DFT results

formula & symmetry & case & theory & remark & result & observed \\
\hline
a shorted capacitor of polar (Pca21) HfO2 (001) between Ru(0001) electrodes & - & 8 cation planes thick, hcp Ru strained to fit the film, abrupt single-domain model, polarization counted from cubic fluorite & r2SCAN+rVV10 & not checked against measurements & mean cation–anion relative polar displacement along the plane normal in the bulk 0.29 Å & - \\
a 3-atom Au cluster on Co(0001) & - & lowest form found, unreacted with the surface & RPBE & the same calculation in r2SCAN+rVV10 missed its lab check & island binding energy per atom with respect to well-separated adatoms (> 0 if bound) 0.03 eV; dissociation energy for loss of one atom as an isolated adatom 0.09 eV; per-atom energy with the bulk metal as zero -0.16 eV; energy released per atom on forming the adsorbed cluster from free gas-phase atoms (positive if exothermic) 2.62 eV & - \\
gaseous C2F3Cl & - & name: chlorotrifluoroethylene & ωB97X-D3(BJ) & - & shortest carbon–fluorine bond length 1.314 Å; longest C–F bond length 1.332 Å; r(C-C) 1.323 Å; C-Cl bond distance 1.698 Å & - \\
columbium & Im3̄m & free-standing [110] nanowire (d = 0.45 nm), 4 atoms per unit cell & PBEsol on rescaled r2SCAN geometries & this method missed its lab check on elements' work functions; run without spin, though it may be magnetic & work function Φ 3.67 eV & - \\
wurtzite GaN with Be on 12.5% of the cation sites and Si on 12.5% of the cation sites & - & stress-free, one quasi-random Ga36Be6Si6N48 cell & r2SCAN+rVV10 & - & mean Born effective charge of nitrogen at right angles to the c axis -2.59 e; mean c-axis Born effective charge of N -2.72 e & - \\
dried a-SiO₂ with strained, exposed Si atoms and 1.4 free OH groups per nm² & - & surface Si atom (bonded to 4 O, and to N of the adsorbate; 1.5 Å below the adsorbate-free surface's top heavy atom) beside intact adsorbed benzotriazole, adsorbed at a surface density of 0.69 × 10¹⁴ per cm² & r2SCAN on r2SCAN+rVV10 geometries & one small patch, and a learned potential made the glass; the surface is metastable, as it has a lower form & ground-state partial charge on Si from Bader analysis 3.21 e; Q_Bader of Si (final state, incl. core-hole charge) 3.31 e & - \\
hafnium zirconate & Pc & (Hᵢ–Hᵢ) defect complex, polar orthorhombic phase, Hf and Zr in alternate (001) planes, charge 0, C1 symmetry, local vibrational mode: the 3rd highest of 4, mainly a rattling of the whole H2 molecule & HSE06 at r2SCAN's lattice & - & mode frequency (harmonic) 967 cm^-1 & - \\
bulk solid NiCl₂ & R-3m & etch reaction NiCl2(s) + 2 Htfac(g) → Ni(tfac)2(g) + 2 HCl(g) (tfac = trifluoroacetylacetonate) & rev-vdW-DF2//r2SCAN+rVV10 & only r2SCAN+rVV10 has a lab check's verdict; another spin state is close in energy & overall reaction energy per atom removed 1.11 eV & - \\
the aqueous equilibrium [CuO(H2O)4]⁺ ⇌ [Cu(OH)3(H2O)] + H2O + H⁺ & - & - & PBE0-D3(BJ)/SMD//B3LYP-D4 with no outer waters and a literature proton hydration energy & the same calculation in ωB97M-V/SMD missed its lab check; the method's mean absolute error on like measurements is 4.1 log units & pK_a at 25 °C 2.3 & - \\
non-crystalline Si₃N₄ with 4.3 surface NH₂ and 4.3 surface NH per square nanometer & - & reaction N-H* + HfCp(NMe2)3 → N-Hf(C5H5)(NMe2)2* + HNMe2 (HfCp(NMe2)3 = (cyclopentadienyl)tris(dimethylamido)hafnium) at a full inhibitor layer of butanoic acid (bound by nPrCOOH + NH2* → C4H7O2* + NH3; 4.3 per nm²), less one molecule per cell,, 10 Pa gas pressure, 1.16 nm² cell & transition-state theory on r2SCAN+rVV10 & not checked against measurements; a higher saddle may lie on the way; an unconfirmed saddle; its edge-sharing tetrahedra may be unusually reactive; one patch of a glass that a learned potential made; the slab has a lower form; with estimated vibrations & log10 of the frequency factor for reaction of the adsorbed molecule in s⁻¹ at 250 °C 11.0 & - \\
cyclo[C(CH₂CH₃)CH₂CH₂CH₂CH₂]* + * → cyclo[C(CH₂CH₃)CH₂CH₂CH₂CH]* + H* on CoAl(110) (Al/Co-terminated) & - & - & RPBE//rev-vdW-DF2 & not checked against measurements & Δ_rE for separately adsorbed species -0.80 eV & - \\
SiOCN (amorphous, 11 at% H, model formula Si₄₀O₄₀N₁₈C₁₀H₁₄) & - & one H2O molecule, at rest in the lowest-energy site of one cell, centered 2.18 Å from the nearest atom of the pristine glass, shortest contact O–H 2.04 Å & r2SCAN+rVV10 & the glass is a bond-switching model; for the intact gas, which may also react with the glass & net Bader charge on the molecule -0.01 e; max. bond length (molecule) 0.972 Å; largest shift in position of a host atom 0.17 Å; E_strain (glass) 0.04 eV & - \\
aqueous conversion of [MoO2(C2H3O3)(OH)(H2O)] (distorted octahedral, singlet, ligand bound by 1 alcohol OH and 1 carboxyl O, protonated at coordinated alcohol O) to [MoO2(C2H3O3)(OH)] (trigonal bipyramidal, singlet, ligand bound by 1 alcohol O and 1 carboxyl O, protonated at carboxyl O) & - & balanced by liquid water; ligand, in any protonation state: glycolate & LC-ωPBE-D3(BJ)/SMD//B3LYP-D4 with no outer waters & not checked against measurements & standard Gibbs energy difference (products − reactants) at 25 °C -1.8 kJ mol⁻¹ & - \\
amorphous InGaZnO₄ & - & O atom (bonded to 4 In; 2.79 Å from the defect) at interstitial H (charge -1; as H on metal; nearest metals Zn at 1.8 Å, In at 1.8 Å, In at 2.6 Å, In at 3.2 Å and Ga at 3.3 Å) & LAK on r2SCAN geometries & such values missed their lab check; a learned potential made the glass; usually not the lowest form at this charge; includes a lasting rearrangement of the glass & C_Q(¹⁷O) 2.79 MHz & - \\
gas-phase fragmentation of precursor ion SiCl₃(NiPr₂)⁺ to product ion SiCl₃⁺ and neutral NiPr₂ & - & - & ωB97M-V//ωB97X-D3(BJ) & not checked against measurements & energy change on dissociation at 0 K 3.71 eV & - \\
aqueous-phase reaction GeCl(OH)₃ + H₂O → GeCl(OH)₄⁻ + H⁺ & - & - & r2SCAN-D4/SMD//B3LYP-D4 with no outer waters and a literature proton hydration energy & the same calculation in ωB97M-V/SMD missed its lab check; the method's mean absolute error on like measurements is 4.0 log units & pK_a at 25 °C 3.6 & - \\
bare W(110) surface & - & Mo(CO)6 adsorbed on a full inhibitor layer of benzotriazole (bound by benzotriazole → C6H5N3*; 2.0 per nm²), 10 Pa gas pressure, 1.48 nm² cell & transition-state theory on optB88-vdW//r2SCAN+rVV10 & not checked against measurements; with estimated vibrations & log10 θ_eq of the intact molecule at 250 °C, neglecting reactions -8.8 & - \\
Mo(110) with its terrace covered by 3.6 Br per nm² & - & etch step *MoBr2 + *Br → MoBr3(g) (the Mo is an adatom, and takes Br from the terrace), 1.12 nm² supercell & rev-vdW-DF2//r2SCAN+rVV10 & not checked against measurements & E(adsorbed product, lowest form found) − E(reactant state) 0.41 eV & - \\
aqueous [InCl6]³⁻ & - & octahedral, singlet & B3LYP-D4/C-PCM with no outer waters & - & ZPVE 12.6 kJ mol⁻¹; harmonic In–ligand symmetric stretching frequency 233 cm^-1; indium coordination number (CN) 6 & - \\
niobium disilicide (112̄0) surface & P6₄22 & outer planes as cut: NbSi2/Nb2Si2/Si2/NbSi2 at depths of 0.0/1.2/1.3/2.4 Å & rev-vdW-DF2 & not checked against measurements & work function Φ 4.45 eV & NbSi2 (P6222): work function 4.2 eV \\
Al(N(CH3)2)Cl2 adsorbed on Al-terminated γ-TiAl(110) & - & - & RPBE//rev-vdW-DF2 & the same calculation in rev-vdW-DF2 missed its lab check & E_ads (negative if bound) -1.33 eV; E_form (ref. Al(s), CH₄(g), NH₃(g), HCl(g), H₂(g)) -1.31 eV & - \\
Si₂H₆/anatase-TiO₂(101), clean surface & - & molecular adsorption, coverage 0.86 nm⁻² & RPBE-D3//r2SCAN+rVV10 & not checked against measurements; at best metastable, as a reacted form is lower in r2SCAN+rVV10 & adsorption energy E_ads (negative = exothermic) -0.58 eV & - \\
the aqueous conversion of [Fe(NH2OH)(H2O)5]²⁺ (octahedral, quintet, ligand bound by 1 O on N, protonated at amine N) to [Fe(NH2OH)(H2O)4]²⁺ (trigonal bipyramidal, quintet, ligand bound by 1 O on N, protonated at amine N) & - & balanced by liquid water; ligand, in any protonation state: hydroxylamine & LC-ωPBE-D3(BJ)/SMD//B3LYP-D4 with no outer waters & not checked against measurements & standard Gibbs energy difference (products − reactants) at 25 °C 7.2 kJ mol⁻¹ & - \\
CNC(CH₃)NCHO(a) → CHNC(CH₃)NC(a) + O(a) on the Ir(111) facet & - & - & harmonic transition-state theory on r2SCAN+rVV10//rev-vdW-DF2 & the same calculation in rev-vdW-DF2 missed its lab check on barriers & log10(k_f/s⁻¹) at 200 °C 1.5; log10(k_f/s⁻¹) at 300 °C 3.5; log10(k_f/s⁻¹) at 400 °C 4.8; log10 of the backward rate constant in site⁻¹ s⁻¹ at 300 °C and unit coverages 4.5 & - \\
the gas-phase dissociative ionization e⁻ + CaMe2 → CaMe⁺ + CH3 + 2 e⁻ & - & - & CCSD(T)//ωB97X-D3(BJ) & not checked against measurements & 0 K thermochemical limit for the reaction 7.70 eV & - \\
Heusler Pd2ScAl & Fm-3m & r2SCAN structure & r2SCAN+SOC & the lattice has imaginary phonons at 295 K in one or more functionals & mean Fermi velocity v_F 6.90 ×10⁵ m/s & - \\
gas-phase dissociation Mo(PhEt)(CO) → Mo(PhEt) + CO & - & PhEt: ethylbenzene & B2GP-PLYP-D3(BJ)//ωB97X-D3(BJ) & not checked against measurements & bond cleavage energy at 0 K 2.19 eV & - \\
B2_ads on rhodium (111) & - & - & RPBE//rev-vdW-DF2 & the same calculation in rev-vdW-DF2 missed its lab check & formation energy referenced to gas-phase BH₃ and H₂ -1.94 eV & - \\
the gas-phase dissociation COBr → CBr + O & - & - & CCSD(T)//ωB97X-D3(BJ) & not checked against measurements & bond cleavage energy at 0 K 7.51 eV & - \\
wurtzite zinc monoxide & - & point defect Co_Zn & DD-RSH-CAM & - & distance between Co and its nearest neighbor O in the +3 charge state 1.78 Å; displacement of Co from the lattice site in charge state +3 0.01 Å; distance between Co and its nearest neighbor O in the +1 charge state 1.86 Å; displacement of Co from the lattice site in charge state +1 0.02 Å; distance between Co and its nearest neighbor O in the 0 charge state 1.98 Å; displacement of Co from the lattice site in charge state 0 0.01 Å & - \\
an O vacancy with added 2 H near the interface of amorphous Al2O3 on amorphous InGa3Zn2O8 & - & 2.6 Å into the amorphous InGa3Zn2O8 from interface 1 & HISS & one site in one model; a metastable level in HSE06; the glass itself may hold the carrier; the passivant doesn't stay bonded at the defect; includes a wider rearrangement of the stack; an unsure charge correction; its depth differs with its charge; the same calculation in HSE06 missed its lab check & (+4/+3) charge transition level above the VBM of amorphous InGa₃Zn₂O₈ 3.73 eV & - \\
amorphous phase of In-Ga-Zn-O with 1:1:2 cation stoichiometry & - & O atom (bonded to 1 Ga and 3 Zn at 1.87 to 2.07 Å), melt-quench model no. 3, without defects & r2SCAN with semicore states & such values missed their lab check; a learned potential made the glass & C_Q(¹⁷O) -2.74 MHz & - \\